First-principles data

According to PBEsol on HSE06 geometries, Mg_Al-N_O in θ-Al2O3 in C2/m (charge +1, spin 1/2, on the O site with 3 Al at a mean 1.83 Å and the Al site with 6 O at a mean 1.93 Å, about C1 symmetry, nucleus: O with 3 Al at 1.73 to 1.87 Å, 2.71 Å from the atom with the most spin) has an isotropic ¹⁷O hyperfine coupling a of -5.84 MHz, an axial ¹⁷O hyperfine coupling b (A∥ = a + 2b) of -5.02 MHz, a quadrupole coupling eQVzz/h of ¹⁷O of 3.49 MHz and a net spin on the atom (in its Voronoi cell) of 0.029 electrons.
At the r2SCAN+rVV10 level, the reaction GeH4(g) → GeH3* + H* (dissociative adsorption; GeH3 goes to the N atom and H to the Al atom) at two bonded surface atoms (bare Al and bare N) on clean AlN (10-10) facet (1.23 nm² simulation cell) (remark: not checked against measurements) shows an adsorption energy before reaction (negative if bound) of -0.56 eV, a reaction energy (from the separated reactants to the product) of -2.06 eV and a reaction energy (from the separated reactants to the product, at the best site found) of -2.30 eV.
According to HSE06 ΔSCF on r2SCAN geometries, a Zn atom (neighbours O at 1.99, 2.00 and 2.02 Å; H at 1.61 Å; nearest metal Zn at 2.70 Å; 1.61 Å from the defect) at interstitial H (charge -1; as H on metal; nearest metals Zn at 1.6 Å, Zn at 1.7 Å, Zn at 2.9 Å, Zn at 3.1 Å and Ga at 3.2 Å) in amorphous GaZnO_x (Ga/Zn = 1/2) (remark: not checked against measurements; a learned potential made the glass; usually not the lowest form at this charge; without the cell's charged background, about 0.2 eV higher per unit of positive charge) has a core-level Zn 2p binding-energy shift (relative to its element's mean in the defect-free film) of 0.04 eV.
According to LAK with a full core hole on r2SCAN geometries, the O atom (of those within 4 Å) whose 1s level changes most at an O vacancy (charge +2) in amorphous In-Ga-Zn oxide (In:Ga:Zn = 1:2:1) (remark: such values missed their lab check; a learned potential made the glass; some sites aren't minima in HSE06; some sites include a lasting rearrangement of the glass) has a shift of the centroid of the O K-edge absorption (relative to the same atom without the defect, mean over the 3 sites where it's bonded to 3 Ga) of -0.10 eV, a shift of the centroid of the O K-edge absorption (relative to the same atom without the defect, mean over the 3 sites where it's bonded to 2 In and 1 Ga) of 0.02 eV, a shift of the centroid of the O K-edge absorption (relative to the same atom without the defect, mean over the 3 sites where it's bonded to 1 In and 2 Ga) of -0.29 eV and a shift of the centroid of the O K-edge absorption (relative to the same atom without the defect, mean over the 4 sites where it's bonded to 1 In, 2 Ga and 1 Zn) of -0.29 eV.
At the HSE06 on r2SCAN+rVV10 geometries level, h-BN-like ZnS with 4.17% Ca substitution on the cation sublattice, layers constrained to be planar (relaxed lattice parameters and positions (zero stress), one Zn46Ca2S48 SQS, no configurational averaging) (remark: not checked against measurements) shows an energy relative to the wurtzite phase of 307.6 meV per formula unit.
According to PBEsol on r2SCAN+rVV10 geometries, Sc_Zn at the 180° domain wall parallel to (21-30) in hexagonal wurtzite ZnO (IDB* domain wall, kink-to-kink distance 2½ cells, step carried by the kinks already present, charge state q = +1, planar defect density of 1 per 89 Å² of wall) (remark: not checked against measurements; uncorrected for its images' field, which can attract the wall) has a binding energy to the wall (positive if they attract) of 0.061 eV and a size of its energy difference between the two domains of 0.000 eV.
At the binary-encounter-Bethe (BEB) theory on G0W0 levels//ωB97X-D3(BJ) level, gaseous La(SMe)3 (name: tris(methanethiolato)lanthanum) (remark: not checked against measurements) shows a total electron-impact ionization cross section at 70 eV of 28.6 Å², a total electron-impact ionization cross section at 100 eV of 26.7 Å², a total electron-impact ionization cross section at 200 eV of 20.1 Å², a total electron-impact ionization cross section at 500 eV of 11.3 Å² and a total electron-impact ionization cross section at 1000 eV of 6.71 Å².
According to r2SCAN, a Zn atom (neighbours O at 1.93, 1.99, 2.01 and 2.05 Å; nearest metal In at 3.07 Å) in amorphous InZnO_x (In/Zn = 5/1) (undefected host, quenched structure no. 7) (remark: not checked against measurements; a learned potential made the glass) has an initial-state Zn 1s binding-energy shift (relative to its element's mean in the defect-free film) of 0.19 eV.
According to r2SCAN-D4/SMD//B3LYP-D4, the aqueous cleavage of the Si-Ge bond of SiH2(GeH3)-GeH3 (a cluster model of SiGe) by OH⁻ (2 further explicit waters, etchant at 1 mol/L, associative path) (remark: this method missed its lab check; the change with temperature is unreliable; ωB97M-V's barriers for Ge and SiGe are far above those from measured etch rates) has a log10 of the Eyring rate per bond in s⁻¹ (80 °C, 1 mol/L of etchant) of 5.3.
According to TASK, interstitial C near the interface of SiO2 on the polar faces of 4H-SiC (model 3) (0.6 Å into the amorphous SiO2 from interface 2, the C face, (000-1), of 4H-SiC against SiO2, bonded to 1 C + 1 O at charge +2, bonded to 1 C + 1 H + 1 O + 1 Si at charge -2) (remark: one site in one model; one charge is only metastable; includes a wider rearrangement of the stack; a charge may be bound only by the small cell; the same calculation in HSE06 missed its lab check) has a transition level above valence band of 4H-SiC (0/-1) of 3.53 eV.
According to G0W0@ωB97X-D3(BJ)//ωB97X-D3(BJ), gaseous AlCl2(iPr-amd) (name: dichloro(N,N'-diisopropylacetamidinato)aluminium) (remark: not checked against measurements) has a binding energy of occupied level 20 (counted from the highest, with levels of like energy grouped) of 20.8 eV, a binding energy of occupied level 21 (counted from the highest, with levels of like energy grouped) of 22.7 eV, a binding energy of occupied level 22 (counted from the highest, with levels of like energy grouped) of 24.0 eV, a binding energy of occupied level 23 (counted from the highest, with levels of like energy grouped) of 24.1 eV, a binding energy of occupied level 24 (counted from the highest, with levels of like energy grouped) of 24.3 eV and a binding energy of occupied level 25 (counted from the highest, with levels of like energy grouped) of 25.5 eV.
According to PBEsol, the band of the symmetric Mo-N stretch of N bonded to two C and two Mo (mixed with the motion of the slab's own bonds; one mode per cell) at the reacting site before the step NMe2* + H* → HNMe2 (earlier: HNMe2 dissociates at a bond to H) on bare Mo(110) (1.1 nm² cell) (remark: such values missed their lab check in r2SCAN+rVV10) has a harmonic wavenumber of 320 cm-1.
According to r2SCAN+rVV10 on rev-vdW-DF2 geometries, an ordered monolayer of the carboxylic acid C7H6O2 (R-COOH → RCOO* + ½ H2, R = phenyl) on bare Re(0001) substrate (packing density 3.81 molecules/nm², 2 per supercell) (remark: this kind of calculation missed its lab check; such changes were mostly too negative; a ring has leant over, and binds through its carbons) has a change in work function on coating of -1.58 eV.
At the LC-ωPBE-D3(BJ)/SMD//B3LYP-D4 with no outer waters level, the reaction [Pt(OH)4(H2O)2] + C3H4N2 ⇌ [Pt(C3H4N2)(OH)4(H2O)] + H2O in aqueous solution (ligand, in any protonation state: imidazole) (remark: not checked against measurements, and ωB97M-V/SMD's mean absolute error on binding constants is 9.3 log units) shows a log10 of the equilibrium constant at 25 °C of 13.2.
According to DD-RSH-CAM, the point defect Bi_Cd in zinc-blende CdS in F-43m has an emission width at 300 K (electron capture at charge +2) of 0.38 eV.
At the rev-vdW-DF2 level, NH* on Al/Cu-terminated η2-CuAl(001) (b < c < a) (periodic surface cell of 1.23 square nanometres) shows a work function (0.8 per nm²) of 3.83 eV and a mean Bader charge per adsorbate (0.8 per nm²) of -1.45 e.
At the r2SCAN+rVV10 level, the reaction Fe* + CH3COOH(g) → Fe(CH3COO)(g) + 0.5 H2(g) at the added Fe atom (originally bonded to 4 Fe) on Fe(110) with a single adatom (in-plane supercell area: 1.44 nm2) (remark: not checked against measurements) shows an overall reaction energy per atom removed of 2.75 eV.
According to HSE06, C_N-V_B in c-BN (charge 0, spin 1, about C3v symmetry, nucleus: N with 4 B at 1.56 to 1.58 Å, 2.46 Å from the atom with the most spin, mean of 6 alike) has an isotropic ¹⁴N hyperfine coupling a of 3.16 MHz, an axial ¹⁴N hyperfine coupling b (A∥ = a + 2b) of 1.21 MHz, a quadrupole coupling eQVzz/h of ¹⁴N of 0.19 MHz, a field-gradient asymmetry η of 0.12, a net spin on the atom (in its Voronoi cell) of 0.037 electrons and a net s spin on the atom (in its PAW sphere) of 0.003 electrons.
At the ωB97X-D3(BJ) level, gaseous Rh(SiHF2)(CO)4 shows a dipole moment of 2.87 D.
At the DD-RSH-CAM level, the point defect Pt_Ge in Ge (remark: an unsure finite-size correction; unreliable, as a larger cell changes the relaxation energy greatly; this method missed its lab check on levels) shows a relaxation energy (hole capture at charge -1) of 0.13 eV.
At the PBEsol level, the point defect S_i in MgO (lowest-energy state along the hop path) (remark: a rival form or path lies close; not checked against measurements) shows a lowest principal value of the elastic dipole (positive if it expands the crystal) (charge 0) of 24.4 eV, a middle principal value of the elastic dipole (positive if it expands the crystal) (charge 0) of 27.2 eV and a highest principal value of the elastic dipole (positive if it expands the crystal) (charge 0) of 36.7 eV.
At the DD-r2SCAN level, the point defect Bi_Ga in GaAs (lowest-energy configuration for each charge state) shows a relaxation volume (charge +2, Fermi level at the valence band top) of 21.1 Å³, a relaxation volume (charge +2, Fermi level at the conduction band bottom) of 57.6 Å³, a slope of the formation energy with tensile biaxial strain in the (001) plane (charge +2, Fermi level at the valence band top) of -113 meV/% and a slope of the formation energy with tensile strain under uniaxial stress along [110] (charge +2, Fermi level at the valence band top) of -56 meV/%.
According to r2SCAN, an In atom (bonded to 5 O at 2.04 to 2.26 Å) in amorphous InZnO_x (In/Zn = 2/1) (undefected host, quenched structure no. 5) (remark: such values missed their lab check, which had only other elements; a learned potential made the glass) has a quadrupole coupling C_Q of ¹¹⁵In of 115 MHz and a field-gradient asymmetry η of 0.56.
At the PBEsol ΔSCF on r2SCAN+rVV10 geometries level, an F atom (bonded to 2 Ru of the surface) of the adsorbed product of the step WF6 → WF5* + F* on Ru(0001)-(2×2) with 0.25 ML of O in hcp sites (at a coverage of 0.99/nm²) (remark: its lab check passed, but had no case like this; the product may have lower forms) shows a core-level F 1s binding energy (from the Fermi level, calibrated to one measured line) of 682.96 eV.